Calculated properties

compound; symmetry; case; method; remark; result
iridium; Fm-3m; (111) cleavage with H occupying interstitial sites on the fracture plane, 5.21 H per nm² or 1 per 3 primitive cells of the plane, neutral cell, cut between atomic planes 2.22 Å apart; r2SCAN meta-GGA; -; energy per unit area to pull the two halves far apart without relaxation 3.945 J/m²
hafnon (hafnium silicate); -; F–P defect pair (F_O–P_Si), in its lowest form at each charge; r2SCAN meta-GGA; not checked against measurements; "relaxation volume for q = -4, EF at the VBM 17.1 Å3; V_rel (q = -4, EF = CBM) 1.2 Å3; formation energy shift per percent of tensile biaxial (001) strain, q = -4, at EF = EV -220 meV/%; rate of change of the formation energy with uniaxial-stress tensile strain along [100], q = -4, Fermi energy at the valence band edge, lowest value over orientations -140 meV/%; strain coefficient of the formation energy (tension positive) for uniaxial loading along [100] with free lateral relaxation, most positive over orientations, charge -4, Fermi level at EV -69 meV/%"
rutile germania; P4₂/mnm; As substitutional on Ge (As_Ge), charge 0, spin 1/2, about D2h symmetry, nucleus: O with 2 Ge at 1.87 Å and 1 As at 1.95 Å, 1.95 Å from the atom with the most spin, mean of 2 alike; HSE06 hybrid DFT; this charge is never the stable one; p-orbital spin population in the atom's PAW sphere 0.052 electrons
wurtzite gallium nitride; P6₃mc; Ce substitutional on Ga (Ce_Ga), charge +1, no free-carrier scattering, 1e20 defects/cm³, averaged over directions; HSE06 (partly with r2SCAN force constants) + T-matrix and Boltzmann transport; "the same calculation in r2SCAN missed its lab check on dopants that give free carriers; the defect's scattering is probably a little low"; "reduction in lattice thermal conductivity at 300 K 61 %; 300 K thermal resistivity rise due to defects 6.6 m K/kW"